DFT results

1. MgScRhPt in F-43m, (110) surface, 6.7 Å film: MS-B86bl density of states within about 0.2 eV of the Fermi level 0.439 states/eV per atom
2. rhombohedral Zr2Mg3 in R-3m, #166, (0001) surface plane, d_slab = 12.9 Å: HSE06 hybrid DFT density of states within about 0.2 eV of the Fermi level 1.160 states/eV per atom
3. tetragonal Mo2Nb in I4/mmm, #139, (110) surface plane, d_slab = 9.0 Å: DFT (PBEsol) (remark: doubtful) density of states within about 0.2 eV of the Fermi level 0.832 states/eV per atom
4. Ti2GaC in R-3m, (11-20) surface, 7.6 Å film: DFT (PBEsol) density of states within about 0.2 eV of the Fermi level 0.750 states/eV per atom
5. Nb6WMo5 in Immm, (001) surface, 13.6 Å film: DFT (PBEsol) density of states within about 0.2 eV of the Fermi level 0.842 states/eV per atom
6. monoclinic InZn3Ca2 in Cm, #8, (010) surface plane, d_slab = 9.1 Å: DFT (PBEsol) density of states within about 0.2 eV of the Fermi level 0.660 states/eV per atom
7. Ti2Pd2Ag in P4/mbm: optB88-vdW density of states within about 0.2 eV of the Fermi level 0.956 states/eV per atom
8. YbRu2Si2, (100) film, about 8 Å thick: TM density of states within about 0.2 eV of the Fermi level 0.544 states/eV per atom
9. monoclinic BiCoZr3 in P21/m, #11, (001) surface plane, d_slab = 13.9 Å: r²SCAN+rVV10 density of states within about 0.2 eV of the Fermi level 0.862 states/eV per atom
10. NiLu, thin (010)-oriented layer, ≈8-Å-thick layer: BEEF-vdW density of states within about 0.2 eV of the Fermi level 0.711 states/eV per atom
11. tetragonal Rh4Ru in I4/m, #87, (001) surface plane, d_slab = 3.8 Å: mBEEF density of states within about 0.2 eV of the Fermi level 1.986 states/eV per atom
12. tetragonal CoVSrP2 in I-4m2, #119, (100) surface plane, d_slab = 7.6 Å: WC density of states within about 0.2 eV of the Fermi level 0.654 states/eV per atom, spin polarisation near the Fermi level 32.78 %, largest spin moment on one atom 1.658 μB